compound; case; theory; remark; result
H/InN(0001), with the reaction site excluded from the H coverage; "reaction CH3* + H* → CH2* + H2(g) (elimination from an adsorbed fragment; the group's H leaves with the other site's H) at two neighbouring top atoms (In-CH3 and In-H), 0.75 ML H coverage, 1.30 nm² surface cell"; transition-state theory on ωB97M-V//r2SCAN+rVV10; not checked against measurements; "log10 k (k in s⁻¹) at 400 °C -6.5; log10 k (k in s⁻¹) at 550 °C -3.3; log10 k (k in s⁻¹) at 700 °C -1.0"
α-cristobalite SiO2(101) surface with 4.9 single silanol groups/nm²; "reaction O-Mg(C5H5)* + H2O2 → O-Mg(OOH)* + CpH (co-reactant's ligand exchange; following O-H* + MgCp2 → O-Mg(C5H5)* + CpH; the grafted Mg is bonded to one O and one OH of the surface), 1.63 nm² supercell"; transition-state theory on rev-vdW-DF2//r2SCAN+rVV10; "r2SCAN+rVV10 missed its lab check on barriers; a lower path may exist; the products lie above the transition state"; "log10 surface reaction rate constant (s⁻¹, from the adsorbed state, 100 °C) 10.1; log10 surface reaction rate constant (s⁻¹, from the adsorbed state, 200 °C) 10.7; log10 surface reaction rate constant (s⁻¹, from the adsorbed state, 300 °C) 11.0; log10 surface reaction rate constant (s⁻¹, from the adsorbed state, 400 °C) 11.3"
otherwise clean InP(001)-2×4 with mixed dimers; "reaction C(CH3)3* → H* + CH2C(CH3)2(g) (β-hydride elimination; the group's β H atom goes to a surface P atom that is bonded to its site) at the two atoms of one dimer (In-C(CH3)3 and bare P), 2.77 nm² cell"; transition-state theory on r2SCAN+rVV10; not checked against measurements; "log10 k (k in s⁻¹) at 400 °C 5.2; log10 k (k in s⁻¹) at 550 °C 6.6; log10 k (k in s⁻¹) at 700 °C 7.6"
dimerized Ge(100)-(2×1) with one terminal Ge-H bond per dimer atom; "etch step (*Ge)2GeF2 + HF(g) + HF(g) → (*Ge)GeF3 + *GeH + HF(g) (HF breaking the Ge-Ge back bond, with a second HF as the proton's relay; once the site has reacted with 1 HF), 1.28 nm² surface cell"; transition-state theory on r2SCAN+rVV10; "this method missed its lab check on barriers; a lower path may exist"; "log10 of the elementary-step rate constant in s⁻¹ from the adsorbed state at T = 25 °C -20.9; log10 of the elementary-step rate constant in s⁻¹ from the adsorbed state at T = 250 °C -6.4; log10 of the elementary-step rate constant in s⁻¹ from the adsorbed state at T = 600 °C 1.3"
β-Si3N4(0001) with NH2 at 6.0 × 10¹⁴ cm⁻² and NH at 6.0 × 10¹⁴ cm⁻²; reaction N-H* + SiHMe3 → N-SiMe3* + H2 (first ligand exchange), 1.50 nm² supercell; transition-state theory on HSE06-D3(BJ)//r2SCAN+rVV10 with a ωB97M-V cluster correction; r2SCAN+rVV10 missed its lab check on barriers; "log10 surface reaction rate constant (s⁻¹, from the adsorbed state, 300 °C) -3.8; log10 surface reaction rate constant (s⁻¹, from the adsorbed state, 400 °C) -1.6"
dimerized silicon (100)-(2×1) with one Si–H bond per dimer atom; reaction Si-H* + InCp → Si-In* + CpH (ligand exchange on a hydrogen-ended surface), 1.18 nm² supercell; transition-state theory on r2SCAN+rVV10; not checked against measurements; "log10 surface reaction rate constant (s⁻¹, from the adsorbed state, 300 °C) 2.6; log10 surface reaction rate constant (s⁻¹, from the adsorbed state, 400 °C) 4.1"
clean Ge(001) 2×1; reaction Pb (adatom) + Ge (top layer) → Pb (top layer) + Ge (adatom) (an adatom's exchange into the top layer), 2.56 nm² surface cell; transition-state theory on rev-vdW-DF2//r2SCAN+rVV10; not checked against measurements; "log10 k (k in s⁻¹) at 300 °C 2.7; log10 k (k in s⁻¹) at 400 °C 4.1; log10 k (k in s⁻¹) at 500 °C 5.2"
chlorine-treated α-Al2O3(0001) carrying 5.1 terminal Cl/nm² and 5.1 bridging OH/nm²; reaction O-H* + Ti(OiPr)4 → O-Ti(OiPr)3* + iPrOH (first ligand exchange), 1.37 nm² surface cell; transition-state theory on rev-vdW-DF2//r2SCAN+rVV10; "r2SCAN+rVV10 missed its lab check on barriers; a higher saddle may lie on the way; a lower path may exist; the saddle covers only a later part of the step"; "log10 of the rate coefficient in s⁻¹ for the barrier crossing out of an intermediate at 100 °C -32.2; log10 of the rate coefficient in s⁻¹ for the barrier crossing out of an intermediate at 200 °C -22.5; log10 of the rate coefficient in s⁻¹ for the barrier crossing out of an intermediate at 300 °C -16.2; log10 of the rate coefficient in s⁻¹ for the barrier crossing out of an intermediate at 400 °C -11.8"
clean Al-adatom AlN(0001)-(2×2) surface; "reaction N2H4(g) → NH2* + NH2* (dissociative adsorption; NH2 goes to the Al adatom and NH2 to the Al rest atom) at an adatom and the nearest rest atom (bare Al and bare Al), 1.00 nm² surface cell"; transition-state theory on rev-vdW-DF2//r2SCAN+rVV10; "r2SCAN+rVV10 missed its lab check on barriers; an electron probably moves on adsorption; the surface has already gained unpaired spins"; "log10 k_ads→TS (k in s⁻¹) at 1100 °C 11.7; log10 k_ads→TS (k in s⁻¹) at 1350 °C 12.0; log10 k_ads→TS (k in s⁻¹) at 1600 °C 12.3"
hydroxylated rutile SnO2 (110) surface with terminal and bridging OH densities of 4.7 and 4.7 nm⁻² respectively; reaction OH* + HCOOH → O2CH* + H2O (surface group's replacement), 1.29 nm² surface cell; transition-state theory on HSE06-D3(BJ)//r2SCAN+rVV10; "not checked against measurements; sensitive to the slab's thickness"; "log10 k_ads→TS (k in s⁻¹) at 300 °C 2.1; log10 k_ads→TS (k in s⁻¹) at 400 °C 3.6"
Si0.5Ge0.5(100)-(2×1) slab with every dimer atom bonded to a single F; "etch step (*Ge)GeF3 → *GeF + GeF2(g) (GeF2 leaving; once the site has reacted with 2 F2), 1.22 nm² surface cell"; transition-state theory on HSE06-D3(BJ)//r2SCAN+rVV10; "r2SCAN+rVV10 missed its lab check on barriers; one random arrangement of the alloy; other bonds change too; the products lie above the transition state"; "log10 k for crossing the barrier at 25 °C (k in s⁻¹) -8.4; log10 k for crossing the barrier at 250 °C (k in s⁻¹) 1.0; log10 k for crossing the barrier at 600 °C (k in s⁻¹) 6.0"
(01-12) face of α-AlF3 after addition of one AlF3 formula unit; ligand transfer F* + SiI(CH3)3 → I* + SiF(CH3)3, which hands I to the added Al atom (originally bonded to 5 F), 1.92 nm² surface cell; transition-state theory on HSE06-D3(BJ)//r2SCAN+rVV10; "r2SCAN+rVV10 missed its lab check on barriers; a higher saddle may lie on the way; a lower path may exist; the barrier may be largely the molecule's release from another site; the products lie above the transition state"; "log10 k_ads→TS (s⁻¹) at 150 °C, adsorbed state as reactant -8.8; log10 k_ads→TS (s⁻¹) at 250 °C, adsorbed state as reactant -4.6; log10 k_ads→TS (s⁻¹) at 350 °C, adsorbed state as reactant -1.7"
hydroxylated monoclinic HfO2(-111), with 2.3 terminal OH and 2.3 bridging OH per nm²; reaction O-H* + GeI4 → O-GeI3* + HI (first ligand exchange), 1.31 nm² cell; transition-state theory on HSE06-D3(BJ)//r2SCAN+rVV10; "r2SCAN+rVV10 missed its lab check on barriers; the products lie above the transition state; the saddle may be that of another motion"; "common logarithm of the barrier-crossing rate constant in s⁻¹, starting from an intermediate, T = 100 °C 8.2; common logarithm of the barrier-crossing rate constant in s⁻¹, starting from an intermediate, T = 200 °C 9.2; common logarithm of the barrier-crossing rate constant in s⁻¹, starting from an intermediate, T = 300 °C 9.8; common logarithm of the barrier-crossing rate constant in s⁻¹, starting from an intermediate, T = 400 °C 10.3"
H-covered 3C-SiC(001)-2×1; reaction NH2(g) + H* → NH3(g) (abstraction by a radical) at a surface Si atom, 1.52 nm² cell; transition-state theory on RPBE//r2SCAN+rVV10; "r2SCAN+rVV10 missed its lab check on barriers; a higher saddle may lie on the way; an electron probably moves on adsorption; other bonds change too; the surface has already gained unpaired spins"; "log10 k_ads→TS (k in s⁻¹) at 1100 °C 11.9; log10 k_ads→TS (k in s⁻¹) at 1350 °C 12.6"
hydroxylated m-ZrO2(-111) slab carrying 4.5 bridging OH groups per square nanometre; reaction O-H* + Ti(OiPr)4 → O-Ti(OiPr)3* + iPrOH (first ligand exchange), 1.33 nm² supercell; transition-state theory on HSE06-D3(BJ)//r2SCAN+rVV10; r2SCAN+rVV10 missed its lab check on barriers; "log10 surface reaction rate constant (s⁻¹, from the adsorbed state, 100 °C) 3.0; log10 surface reaction rate constant (s⁻¹, from the adsorbed state, 200 °C) 5.1; log10 surface reaction rate constant (s⁻¹, from the adsorbed state, 300 °C) 6.4; log10 surface reaction rate constant (s⁻¹, from the adsorbed state, 400 °C) 7.4"
otherwise clean AlAs(110); "reaction In(CH3)2* → InCH3* + CH3* (decomposition of an adsorbed fragment; the group's CH3 moves to a surface Al atom that is three or more bonds from its site, and its In atom bonds to a surface As atom that is two bonds from its site) at two bonded surface atoms (Al-CH3 and As-In(CH3)2), 1.36 nm² cell"; transition-state theory on RPBE//r2SCAN+rVV10; r2SCAN+rVV10 missed its lab check on barriers; "log10 k (k in s⁻¹) at 400 °C 10.3; log10 k (k in s⁻¹) at 550 °C 10.7; log10 k (k in s⁻¹) at 700 °C 10.9"
hydroxylated wz-ZnO(0001) at a bridging-OH density of 5.6 nm⁻²; reaction O-H* + InCl3 → O-InCl2* + HCl (first ligand exchange), 1.08 nm² supercell; transition-state theory on HSE06-D3(BJ)//r2SCAN+rVV10; "r2SCAN+rVV10 missed its lab check on barriers; the polar slab has an unscreened field; the products lie above the transition state; the saddle may be that of another motion"; "common logarithm of the barrier-crossing rate constant in s⁻¹, starting from an intermediate, T = 100 °C -16.8; common logarithm of the barrier-crossing rate constant in s⁻¹, starting from an intermediate, T = 200 °C -10.0; common logarithm of the barrier-crossing rate constant in s⁻¹, starting from an intermediate, T = 300 °C -5.6; common logarithm of the barrier-crossing rate constant in s⁻¹, starting from an intermediate, T = 400 °C -2.5"